We ran r2SCAN ΔSCF on r2SCAN+rVV10 geometries on a Hf atom (in C3H9HfNO; bonded to N and O, and to 3 O of the surface) of the adsorbed product of the step (O)2Hf(NEtMe)2* + H2O → (O)2Hf(NEtMe)(OH)* + HNEtMe (earlier: Hf(NEtMe)4 binds at O-H and loses NEtMe as HNEtMe, then the grafted group loses NEtMe as HNEtMe to another O-H) on surface-hydroxylated m-HfO₂(1̄11) (2.3 OH_t and 2.3 OH_br per nm²) (0.76 nm⁻² coverage) (remark: its lab check passed, but had no case like this; the product may have lower forms; less sure for a transition metal in a compound) and found that its Hf 4f7/2 chemical shift referenced to the substrate's own Hf 4f7/2 line is -0.52 eV, its Hf 4f7/2 XPS shift due to initial-state effects, measured from the substrate's own peak is -0.69 eV and its final-state contribution to the Hf 4f7/2 core-level shift relative to the substrate peak is 0.17 eV.